three-step thermal ALD of W on the W(110) surface with sequential WO2Cl2, HI and H2 exposures, doses: 10 Pa for 2 s then 100 Pa for 10 s then 100 Pa for 10 s, with 5 s purges by a mean-field microkinetic model on rev-vdW-DF2 (worse than guessing on published processes) (remark: this model missed its lab check; saturation is unsure, as dense layers rebuild the surface; no growth of W; that may be false, as this functional puts deposition too far uphill) → net W growth per cycle (100 °C) 0.00 atoms/nm², net W growth per cycle (200 °C) 0.00 atoms/nm², net W growth per cycle (300 °C) 0.00 atoms/nm², net W growth per cycle (400 °C) 0.00 atoms/nm²
thermally activated (plasma-free) ALD of WSi2 on tetragonal WSi2(112) with Si termination, exposures in the order W(CO)6, SiCl4, H2, doses: 10 Pa for 2 s then 100 Pa for 10 s then 100 Pa for 10 s, with 5 s purges by a mean-field microkinetic model on rev-vdW-DF2 (worse than guessing on published processes) (remark: this model missed its lab check; growth from the precursor alone may be false; the model has no sink for the precursor's carbon, so any that stays limits growth; unlimited, CVD-like growth from an endless supply of gas, off the film's composition; not yet steady) → net W growth per cycle (400 °C) 14 atoms/nm²